gaseous RuI(CO), name: carbonyliodoruthenium / ωB97M-V without VV10//ωB97X-D3(BJ) (remark: not checked against measurements; a ground state's spin is unsure) / mean static electronic polarisability: 14.1 Å3
Sc-doped, O-deficient Pca2_1 Hf$_{0.5}$Zr$_{0.5}$O$_{2}$ with Sc on 6.25% of cation sites and O vacancies on 1.56% (charge-compensating) plus 3.12% (uncompensated) of the O sites, cell relaxed to zero stress, single Hf$_{15}$Zr$_{15}$Sc$_{2}$O$_{61}$ SQS, all units switched together via the tetragonal structure / r2SCAN+rVV10 (remark: not checked against measurements) / polarization switching barrier: 45.7 meV per formula unit / end-point energy difference of the switching path (final minus initial) at fixed dopant arrangement: 11.7 meV per formula unit / P$_{sp}$ (half the switching charge along c): 49.6 μC cm⁻²
polar orthorhombic (Pca21) HfO$_{2}$ with Be on 3.12% of the cation sites and compensating vacancies on 1.56% of the O sites, single-domain (001) epitaxial film at +2% in-plane biaxial strain, single Hf$_{31}$BeO$_{63}$ SQS, 1 ∥ long axis, 3 ∥ polarization defined relative to the fluorite phase / r2SCAN+rVV10 (remark: not checked against measurements) / piezoelectric tensor component e$_{33}$: -2.32 C/m2 / piezoelectric tensor component e$_{31}$: -2.82 C/m2 / piezoelectric tensor component e$_{32}$: -1.81 C/m2 / piezoelectric tensor component e$_{15}$: -0.49 C/m2 / piezoelectric tensor component e$_{24}$: 0.33 C/m2
amorphous In-Ga-Zn oxide (In:Ga:Zn = 4:2:3), Zn atom (bonded to 4 O; 2.55 Å from the defect) at an O vacancy holding two H (charge 0; as two H on metals; the missing O was bonded to 3 In and 1 Zn; nearest metals Zn at 2.1 Å, In at 2.2 Å, In at 2.3 Å, In at 2.5 Å and Zn at 3.1 Å) / r2SCAN (remark: not checked against measurements; a learned potential made the glass; with the core hole its sign may differ) / Zn 1s XPS binding energy shift (initial-state approximation) referenced to the mean of all Zn sites in the defect-free film: 0.33 eV / defect-induced initial-state shift in the Zn 1s binding energy of the same atom: 0.04 eV